| Crystal | System | Method | Remark | Enthalpy change from the free reactants at 298 K [kJ/mol] |
|---|---|---|---|---|
| reactant complex of the gas-phase oxidative addition NbCp(CO)3 + Si2H6 → Nb(SiH3)2Cp(CO)3 | total electron spin 0 | r²SCAN-D4//ωB97X-D3(BJ) | not checked against measurements | -94.1 |
| the product complex of the gas-phase ligand exchange InF3 + AlH(CH3)2 → InHF2 + Al(CH3)2F | singlet | r²SCAN-D4//ωB97X-D3(BJ) | not checked against measurements | -379.2 |
| post-reaction complex of the ligand exchange ZnCl<sub>2</sub> + AlH(CH<sub>3</sub>)<sub>2</sub> → ZnHCl + Al(CH<sub>3</sub>)<sub>2</sub>Cl in the gas phase | total electron spin 0 | PBE0-D3(BJ)//ωB97X-D3(BJ) | not checked against measurements | -172.1 |
| reactant complex of the gas-phase abstraction MoH2Cp2 + Cl → MoHCp2 + HCl | S = 1/2 | ωB97M-V//ωB97X-D3(BJ) | not checked against measurements | -152.6 |
| product complex of the gas-phase ligand exchange Rh(acac)(cod) + Al(CH3)3 → Rh(CH3)(cod) + Al(acac)(CH3)2 | singlet; acac: acetylacetonate, cod: 1,5-cyclooctadiene | PW6B95-D3(BJ)//ωB97X-D3(BJ) | not checked against measurements | -164.9 |
| reactant complex (RC) of the protolysis BCl<sub>3</sub>(g) + H<sub>2</sub>O<sub>2</sub>(g) → BCl<sub>2</sub>OOH(g) + HCl(g) | total electron spin 0 | r²SCAN-D4//ωB97X-D3(BJ) | not checked against measurements | -32.1 |
| ligand-exchange intermediate for HfCl<sub>4</sub>(g) + AlH(CH<sub>3</sub>)<sub>2</sub>(g) → HfHCl<sub>3</sub>(g) + Al(CH<sub>3</sub>)<sub>2</sub>Cl(g) | singlet state, old and new bonds both present | ωB97M-V//ωB97X-D3(BJ) | not checked against measurements | -94.3 |
| WCl<sub>5</sub>···SiH(OSiH<sub>3</sub>)<sub>3</sub> reactant complex leading to W(Si(OSiH<sub>3</sub>)<sub>3</sub>)Cl<sub>4</sub> and HCl in the gas phase | doublet; second reactant: a molecular model of a hydride; surface modeled: silica | ωB97M-V//ωB97X-D3(BJ) | not checked against measurements; strong spin-orbit coupling is left out | -56.0 |
| intermediate of the gas-phase ligand exchange Ru(EtCp)2 + AlH3 → RuH(EtCp) + AlH2(EtCp) | singlet state, old and new bonds both present | ωB97M-V//ωB97X-D3(BJ) | not checked against measurements | -20.0 |
| reactant complex of the gas-phase abstraction Co(tmeda)Cl2 + CH3 → Co(tmeda)Cl + CH3Cl | triplet; tmeda: tetramethylethylenediamine | r²SCAN-D4//ωB97X-D3(BJ) | not checked against measurements; spin-contaminated | -69.3 |
| intermediate of the gas-phase ligand exchange Rh(C2H4)2Cp + AlCl3 → Rh(C2H4)2Cl + AlCpCl2 | singlet state, old and new bonds both present | PW6B95-D3(BJ)//ωB97X-D3(BJ) | not checked against measurements | -27.1 |
| prereaction complex for the ligand exchange RuCl₄(g) + SiH₃N(CH₃)₂(g) → Ru(N(CH₃)₂)Cl₃(g) + SiH₃Cl(g) | multiplicity: singlet | PBE0-D3(BJ)//ωB97X-D3(BJ) | not checked against measurements; a ground state's spin is unsure | -82.7 |
| reactant complex of the gas-phase abstraction Ir(acac)(CO)2 + H → Ir(CH3C(O)CHC(CH2)O)(CO)2 + H2 | doublet; acac: acetylacetonate | r²SCAN-D4//ωB97X-D3(BJ) | not checked against measurements | -124.3 |
| an intermediate of the gas-phase oxidative addition RuCl2(CO)2 + H2 → RuH2Cl2(CO)2 | singlet, with both the old and the new bonds | ωB97M-V//ωB97X-D3(BJ) | not checked against measurements | -34.1 |
| the reactant complex of the gas-phase insertion TiCpCl3 + SiCl2 → Ti(SiCl3)CpCl2 | singlet | PW6B95-D3(BJ)//ωB97X-D3(BJ) | not checked against measurements | -33.0 |
| initial complex of MoO<sub>2</sub>Br<sub>2</sub> with Al(CH<sub>3</sub>)<sub>3</sub> on the gas-phase ligand-exchange pathway to MoO<sub>2</sub>(CH<sub>3</sub>)Br + Al(CH<sub>3</sub>)<sub>2</sub>Br | total electron spin 0 | PW6B95-D3(BJ)//ωB97X-D3(BJ) | not checked against measurements | -48.2 |
| intermediate complex in the ligand exchange WO₂Cl₂ + AlH₃ → WH(O)₂Cl + AlH₂Cl in the gas phase | 2S+1 = 1, both reactant-side and product-side bonds present | PBE0-D3(BJ)//ωB97X-D3(BJ) | not checked against measurements | -98.2 |
| product complex of the gas-phase protolysis Cu(iPr-amd) + HI → CuI + HiPr-amd | singlet; HiPr-amd: N,N'-diisopropylacetamidine, iPr-amd: N,N'-diisopropylacetamidinate | PBE0-D3(BJ)//ωB97X-D3(BJ) | not checked against measurements | -313.2 |
| intermediate in the insertion reaction CrO<sub>2</sub>Cl<sub>2</sub> + SiH<sub>2</sub> → CrO<sub>2</sub>(SiH<sub>2</sub>Cl)Cl in the gas phase | singlet state, old and new bonds both present | ωB97M-V//ωB97X-D3(BJ) | not checked against measurements | -91.5 |
| reactant complex (RC) for AlCl₃ + HN(CH₃)₂ → Al(N(CH₃)₂)Cl₂ + HCl (protolysis, gas phase) | multiplicity: singlet | PBE0-D3(BJ)//ωB97X-D3(BJ) | not checked against measurements | -181.8 |
| intermediate of the gas-phase ligand exchange Mo(CH2CHCH2)Cp(CO)2 + AlH3 → MoHCp(CO)2 + AlH2(CH2CHCH2) | singlet state, old and new bonds both present | PW6B95-D3(BJ)//ωB97X-D3(BJ) | not checked against measurements | -51.8 |
| reactant complex (RC) of the protolysis NbCl<sub>5</sub>(g) + HCOOH(g) → Nb(HCOO)Cl<sub>4</sub>(g) + HCl(g) | total electron spin 0 | ωB97M-V//ωB97X-D3(BJ) | not checked against measurements | -77.8 |
| the reactant complex of the gas-phase abstraction Cu(iPr-amd) + OH → Cu(CH3CH(CH3)NC(CH3)NC(CH3)CH3) + H2O | doublet; iPr-amd: N,N'-diisopropylacetamidinate | PBE0-D3(BJ)//ωB97X-D3(BJ) | not checked against measurements | -292.1 |
| entrance complex for the BCl<sub>2</sub> + SiCl<sub>4</sub> abstraction channel of the gas-phase BCl<sub>3</sub> + SiCl<sub>3</sub> reaction | S = 1/2 | r²SCAN-D4//ωB97X-D3(BJ) | not checked against measurements | -24.0 |
| post-reaction complex of the ligand exchange Rh(CH<sub>2</sub>CHCH<sub>2</sub>)<sub>3</sub> + SiH(CH<sub>3</sub>)<sub>3</sub> → RhH(CH<sub>2</sub>CHCH<sub>2</sub>)<sub>2</sub> + Si(CH<sub>2</sub>CHCH<sub>2</sub>)(CH<sub>3</sub>)<sub>3</sub> in the gas phase | total electron spin 0 | ωB97M-V//ωB97X-D3(BJ) | not checked against measurements | -27.5 |
| the reactant complex of the gas-phase oxidative addition Rh(C2H4)Cp + HCl → RhH(C2H4)CpCl | singlet | PW6B95-D3(BJ)//ωB97X-D3(BJ) | not checked against measurements | -43.8 |
| reactant complex of the gas-phase reaction MoO2Br2 + Si(NH2)4 → MoO2(NHSi(NH2)3)Br + HBr | singlet; second reactant: a molecular model of an amino group; surface modeled: silicon nitride | r²SCAN-D4//ωB97X-D3(BJ) | not checked against measurements | -92.8 |
| initial complex of MoO<sub>2</sub>Br<sub>2</sub> with AlI<sub>3</sub> on the gas-phase ligand-exchange pathway to MoO<sub>2</sub>BrI + AlBrI<sub>2</sub> | total electron spin 0 | PBE0-D3(BJ)//ωB97X-D3(BJ) | not checked against measurements | -81.4 |
| product complex of the gas-phase abstraction Rh(acac)3 + OH → Rh(CH3C(O)CHC(CH2)O)(acac)2 + H2O | doublet; acac: acetylacetonate | PBE0-D3(BJ)//ωB97X-D3(BJ) | not checked against measurements | -127.8 |
| reactant complex of the gas-phase reaction Ru(C2H5)Cp(CO) + Si(OH)(CH3)(OSiH3)2 → RuH(OSi(CH3)(OSiH3)2)(C2H5)Cp(CO) | singlet; second reactant: a molecular model of a silanol beside a methyl; surface modeled: a low-k organosilicate | PW6B95-D3(BJ)//ωB97X-D3(BJ) | not checked against measurements | -46.5 |
| post-reaction complex of the ligand exchange MoCl<sub>4</sub> + AlH<sub>3</sub> → MoHCl<sub>3</sub> + AlH<sub>2</sub>Cl in the gas phase | triplet multiplicity | ωB97M-V//ωB97X-D3(BJ) | not checked against measurements | -171.6 |
| reactant complex (RC) of the oxidative addition RhCl(PF₃)(g) + H₂(g) → RhH₂Cl(PF₃)(g) | triplet multiplicity | PW6B95-D3(BJ)//ωB97X-D3(BJ) | not checked against measurements | -13.9 |